α-cristobalite SiO$_2$(101) surface with 4.9 single silanol groups per nm², loss peak (mostly the antisymmetric C-H stretch of CH3 bonded to O) in the infrared difference spectrum (after less before, reacting groups only, field normal to the surface, 20 cm-1 line width) of the step O-Hf(OMe)3* + H2O → O-Hf(OH)(OMe)2* + MeOH (earlier: Hf(OMe)4 monomer binds at O-H and loses OMe as MeOH), in-plane cell area of 1.6 nm² / r2SCAN+rVV10 (remark: not checked against measurements; the product may have lower forms) / infrared intensity lost (per cell, as that of one line of the same height): 11 km/mol
aminated monoclinic HfO$_2$(001) with 3.8 bridging NH$_2$ and 3.8 bridging OH per nm², loss peak (mostly the bend of OH bonded to two Hf) in the infrared difference spectrum (after less before, reacting groups only, field normal to the surface, 20 cm-1 line width) of the step N-H* + HfCl4 → N-HfCl3* + HCl, in-plane cell area of 1.1 nm² / r2SCAN+rVV10 (remark: not checked against measurements; the product may have lower forms) / infrared intensity lost (per cell, as that of one line of the same height): 1.3 km/mol